r2SCAN meta-GGA gives a (001) slab of CuAuSeS3 [#11] (outermost layer S, subsurface Cu) a surface relaxation Δz of the outer S atoms (relative to the slab center, outward positive) of 0.05 Å.

r2SCAN meta-GGA predicts that a (100) slab of Sc4ZrO [#15] (outermost layer half a plane of O, subsurface Sc) has a surface relaxation Δz of the outer O atoms (relative to the slab center, outward positive) of -0.38 Å.

r2SCAN meta-GGA predicts that a (0001) slab of InGaO3 II (outermost layer half a plane of GaO, subsurface O) has a surface relaxation Δz of the outer O atoms (relative to the slab center, outward positive) of 0.56 Å and a surface relaxation Δz of the outer Ga atoms (relative to the slab center, outward positive) of -0.13 Å.

r2SCAN meta-GGA predicts that a (131) slab of LaPdGe2 [#63] (outermost layer Pd, subsurface Ge) has a surface relaxation Δz of the outer Pd atoms (relative to the slab center, outward positive) of -0.47 Å.

r2SCAN meta-GGA gives a (001) slab of CrB-type manganese monoboride (outermost layer MnB, subsurface MnB) a surface relaxation Δz of the outer Mn atoms (relative to the slab center, outward positive) of 0.03 Å and a surface relaxation Δz of the outer B atoms (relative to the slab center, outward positive) of -0.07 Å.

r2SCAN meta-GGA predicts that a (001) slab of marcasite lithium superoxide (outermost layer half a plane of LiO2, subsurface LiO2) has a surface relaxation Δz of the outer O atoms (relative to the slab center, outward positive) of -0.05 Å and a surface relaxation Δz of the outer Li atoms (relative to the slab center, outward positive) of -0.21 Å.

r2SCAN meta-GGA predicts that a (10-10) slab of Gd3CdAlS7 [#173] (outermost layer half a plane of Cd, subsurface S) has a surface relaxation Δz of the outer Cd atoms (relative to the slab center, outward positive) of -0.25 Å.

r2SCAN meta-GGA gives a (100) slab of Y3Ag4Sn4 [#71] (outermost layer Y3Ag4Sn4, subsurface Y3Ag4Sn4) a surface relaxation Δz of the outer Y atoms (relative to the slab center, outward positive) of -0.21 Å and a surface relaxation Δz of the outer Ag atoms (relative to the slab center, outward positive) of -0.07 Å.

r2SCAN meta-GGA gives a (001) slab of BaPdSi2 [#59] (outermost layer Ba, subsurface 2 Si) a surface relaxation Δz of the outer Ba atoms (relative to the slab center, outward positive) of -0.16 Å.

r²SCAN+U gives a (01-1) slab of sodium manganese pyrophosphate (Na2MnP2O7) [#2] (outermost layer NaO, subsurface O) a surface relaxation Δz of the outer Na atoms (relative to the slab center, outward positive) of -0.37 Å and a surface relaxation Δz of the outer O atoms (relative to the slab center, outward positive) of 0.10 Å.

r2SCAN meta-GGA gives a (103) slab of ScNi2Si2 [#139] (outermost layer Ni, subsurface Si) a surface relaxation Δz of the outer Ni atoms (relative to the slab center, outward positive) of -0.32 Å.

r2SCAN meta-GGA gives a (110) slab of Ba2Cu2O5 [#33] (outermost layer O (out of BaO), subsurface Cu, Ba, half a plane of O, Ba (out of BaO) and BaO) a surface relaxation Δz of the outer O atoms (relative to the slab center, outward positive) of -0.09 Å.

r2SCAN meta-GGA gives the (021) surface of ScCoSi2 [Cmcm] (ending in Sc over Si) a surface relaxation Δz of the outer Sc atoms (relative to the slab center, outward positive) of -0.06 Å.

r²SCAN+rVV10 gives a (0001) slab of Sn3Te4 [#166] (outermost layer Te, subsurface Sn) a surface relaxation Δz of the outer Te atoms (relative to the slab center, outward positive) of -0.01 Å.

r2SCAN meta-GGA predicts that the (0001) surface of Tb5Si3B [P63/mcm] (ending in half a plane of Tb2B over Tb3Si3) has a surface relaxation Δz of the outer Tb atoms (relative to the slab center, outward positive) of -0.03 Å and a surface relaxation Δz of the outer B atoms (relative to the slab center, outward positive) of -1.70 Å.

r2SCAN meta-GGA gives a (10-11) slab of Ba3Ru2IrO9 [#166] (outermost layer half a plane of BaO, subsurface Ba) a surface relaxation Δz of the outer Ba atoms (relative to the slab center, outward positive) of -0.30 Å and a surface relaxation Δz of the outer O atoms (relative to the slab center, outward positive) of -0.21 Å.

r2SCAN meta-GGA predicts that a (010) slab of ordered TiGe1.5Si0.5 [#51] (outermost layer half a plane of TiGeSi, subsurface TiGe2) has a surface relaxation Δz of the outer Ti atoms (relative to the slab center, outward positive) of -0.32 Å, a surface relaxation Δz of the outer Ge atoms (relative to the slab center, outward positive) of -0.05 Å and a surface relaxation Δz of the outer Si atoms (relative to the slab center, outward positive) of -0.11 Å.

r²SCAN+rVV10 predicts that a (10-4) slab of KNdGeS4 [#4] (outermost layer K (out of K2Nd2Ge2), subsurface S, half a plane of K2Nd2Ge2, 3 S, S, 3 S, KNd2Ge2 (out of K2Nd2Ge2) and 3 S) has a surface relaxation Δz of the outer K atoms (relative to the slab center, outward positive) of -0.19 Å.

r2SCAN meta-GGA predicts that the (110) surface of Co5Ga3 [Cmmm] (ending in half a plane of CoGa over CoGa and 2 Co) has a surface relaxation Δz of the outer Co atoms (relative to the slab center, outward positive) of -0.28 Å and a surface relaxation Δz of the outer Ga atoms (relative to the slab center, outward positive) of -0.04 Å.

r2SCAN meta-GGA predicts that a (010) slab of sodium ditungstate (Na2W2O7) [#36] (outermost layer Na, subsurface O) has a surface relaxation Δz of the outer Na atoms (relative to the slab center, outward positive) of -0.37 Å.

r2SCAN meta-GGA gives the (111) surface of Au [Fm-3m] (ending in Au over Au) a surface relaxation Δz of the outer Au atoms (relative to the slab center, outward positive) of 0.04 Å.

r2SCAN meta-GGA predicts that a (001) slab of BaCu(PO4)F [#19] (outermost layer BaO, subsurface O) has a surface relaxation Δz of the outer Ba atoms (relative to the slab center, outward positive) of -0.14 Å and a surface relaxation Δz of the outer O atoms (relative to the slab center, outward positive) of -0.07 Å.

r²SCAN+rVV10 predicts that the (110) surface of C28H26Mn2N4O10 [P-1] (ending in H over MnCH) has a surface relaxation Δz of the outer H atoms (relative to the slab center, outward positive) of -0.46 Å.

r²SCAN+U predicts that a (100) slab of Ca3MnFe2O8 [#4] (outermost layer 2 O, subsurface O) has a surface relaxation Δz of the outer O atoms (relative to the slab center, outward positive) of -0.32 Å.

r2SCAN meta-GGA predicts that a (01-18) slab of lead sesquioxide (Pb2O3) [#148] (outermost layer half a plane of O, subsurface Pb, half a plane of O and Pb) has a surface relaxation Δz of the outer O atoms (relative to the slab center, outward positive) of -0.45 Å.

r2SCAN meta-GGA gives a (121) slab of ordered Ba0.8Sr0.2F2 [#87] (outermost layer F, subsurface 4 F) a surface relaxation Δz of the outer F atoms (relative to the slab center, outward positive) of -0.14 Å.

r2SCAN meta-GGA predicts that a (0001) slab of potassium lutetium sulfide (KLuS2) [#166] (outermost layer half a plane of K, subsurface S) (remark: The ionisation energy lies outside the usual range, so it may be wrong) has a surface relaxation Δz of the outer K atoms (relative to the slab center, outward positive) of -0.35 Å.

r2SCAN meta-GGA gives the (101) surface of SrBiO2Br [Cmcm] (ending in SrBiO2Br over SrBiO2Br) a surface relaxation Δz of the outer O atoms (relative to the slab center, outward positive) of 0.04 Å, a surface relaxation Δz of the outer Sr atoms (relative to the slab center, outward positive) of -0.03 Å, a surface relaxation Δz of the outer Bi atoms (relative to the slab center, outward positive) of -0.12 Å and a surface relaxation Δz of the outer Br atoms (relative to the slab center, outward positive) of -0.34 Å.

r²SCAN+rVV10 predicts that a (100) slab of ScAs3S6 [#11] (outermost layer As, subsurface 2 S) has a surface relaxation Δz of the outer As atoms (relative to the slab center, outward positive) of -0.04 Å.

r²SCAN+rVV10 predicts that a (103) slab of Ba2Zn [#139] (outermost layer Ba, subsurface Zn) has a surface relaxation Δz of the outer Ba atoms (relative to the slab center, outward positive) of -0.02 Å.

r2SCAN meta-GGA predicts that a (100) slab of Fe2MoAl [#225] (outermost layer half a plane of Fe, subsurface MoAl) has a surface relaxation Δz of the outer Fe atoms (relative to the slab center, outward positive) of -0.07 Å.

r²SCAN+rVV10 gives the (010) surface of CsFe2Se3 [Cmcm] (ending in Cs over Se) a surface relaxation Δz of the outer Cs atoms (relative to the slab center, outward positive) of -0.20 Å.